DFT results

Task: estimate the HSE06 hybrid DFT result for the Cl-Zr pair ($\mathrm{Cl_{O}}$–$\mathrm{Zr_{Al}}$) in α-Al$_2$O$_3$ (remark: Cl_O–Zr_Al(-1) has rearranged away from the named sites; the host may rearrange around Cl_O–Zr_Al(-1)).
Answer: net spin magnetic moment m$_s$ at defect charge -1 1 μB

Task: estimate the HSE06 hybrid DFT result for vanadium (V, which isn't a vacancy) on Si's site next to a vacancy of Si in 4H-SiC [P63mc] (remark: V_Si–v_Si can rearrange into a lower defect; another spin is within 0.1 eV).
Answer: net spin magnetic moment m$_s$ at defect charge -1 2 μB, net spin magnetic moment m$_s$ at defect charge -2 1 μB and net spin magnetic moment m$_s$ at defect charge -3 0 μB

Q: What does HSE06 hybrid DFT give for the Ti-N pair ($\mathrm{Ti_{Hf}}$–$\mathrm{N_{i}}$) in monoclinic HfO$_2$ (remark: Ti_Hf–N_i can rearrange into a lower defect)?
A: The net spin magnetic moment m$_s$ at defect charge +3 is 0 μB, the net spin magnetic moment m$_s$ at defect charge +2 is 1 μB, the net spin magnetic moment m$_s$ at defect charge +1 is 0 μB and the net spin magnetic moment m$_s$ at defect charge -1 is 0 μB.

Q: What does HSE06 hybrid DFT give for the Sn-W pair ($\mathrm{Sn_{Ga}}$–$\mathrm{W_{In}}$) in InGaZnO$_4$ (indium gallium zinc oxide) [P2/m] (an ordered alloy) (remark: Sn_Ga–W_In(+4) can rearrange into a lower defect; Sn_Ga–W_In(+4) may not be converged)?
A: The net spin magnetic moment m$_s$ at defect charge +4 is 0 μB.

Q: What does HSE06 hybrid DFT give for the B-B pair ($\mathrm{B_{Si}}$–$\mathrm{B_{Si}}$) in sinoite (Si$_2$N$_2$O) (remark: the host may rearrange around B_Si–B_Si(+1))?
A: The net spin magnetic moment m$_s$ at defect charge +1 is 1 μB.

Task: estimate the HSE06 hybrid DFT result for the Fe-Zn pair ($\mathrm{Fe_{Ga}}$–$\mathrm{Zn_{Ga}}$) in monoclinic Ga$_2$O$_3$ (remark: another spin is within 0.1 eV).
Answer: net spin magnetic moment m$_s$ at defect charge +2 6 μB and net spin magnetic moment m$_s$ at defect charge +1 3 μB

Q: What does HSE06 hybrid DFT give for Al on Ga's site next to Zn on Ga's site in wurtzite GaN [P63mc]?
A: The net spin magnetic moment m$_s$ at defect charge 0 is 1 μB and the net spin magnetic moment m$_s$ at defect charge -1 is 0 μB.

Q: What does HSE06 hybrid DFT give for N on O's site next to Ti on Zr's site in monoclinic ZrO2 [P21/c] (remark: N_O–Ti_Zr(+7) may not be converged)?
A: The net spin magnetic moment m$_s$ at defect charge +7 is 0 μB.

Q: What does HSE06 hybrid DFT give for the In-P pair ($\mathrm{In_{Si}}$–$\mathrm{P_{Si}}$) in Si?
A: The net spin magnetic moment m$_s$ at defect charge 0 is 0 μB.

Task: estimate the HSE06 hybrid DFT result for the Ga-Mg pair ($\mathrm{Ga_{Hf}}$–$\mathrm{Mg_{Hf}}$) in ordered Hf$_{0.5}$Zr$_{0.5}$O$_2$ [Pc] (an ordered alloy) (remark: the host may rearrange around Ga_Hf–Mg_Hf(+2); another spin is within 0.1 eV).
Answer: net spin magnetic moment m$_s$ at defect charge +2 1 μB

Task: estimate the HSE06 hybrid DFT result for the vacancy-vacancy pair ($\mathrm{Va_{In}}$–$\mathrm{Va_{O}}$) in c-In$_2$O$_3$ (remark: the host may rearrange around v_In–v_O(+2)).
Answer: net spin magnetic moment m$_s$ at defect charge +2 1 μB

Q: What does HSE06 hybrid DFT give for the Ga-Li pair ($\mathrm{Ga_{Si}}$–$\mathrm{Li_{i}}$) in quartz (SiO$_2$) [P3$_2$21] (remark: Ga_Si–Li_i can rearrange into a lower defect)?
A: The net spin magnetic moment m$_s$ at defect charge +1 is 1 μB and the net spin magnetic moment m$_s$ at defect charge 0 is 0 μB.

Task: estimate the HSE06 hybrid DFT result for the Mg-vacancy pair ($\mathrm{Mg_{B}}$–$\mathrm{Va_{N}}$) in h-BN.
Answer: net spin magnetic moment m$_s$ at defect charge +1 1 μB, net spin magnetic moment m$_s$ at defect charge 0 0 μB, net spin magnetic moment m$_s$ at defect charge -1 1 μB and net spin magnetic moment m$_s$ at defect charge -2 0 μB

Q: What does HSE06 hybrid DFT give for the Ge-N pair ($\mathrm{Ge_{La}}$–$\mathrm{N_{O}}$) in A-type La$_2$O$_3$ (remark: Ge_La–N_O(+5) may not be converged)?
A: The net spin magnetic moment m$_s$ at defect charge +5 is 1 μB.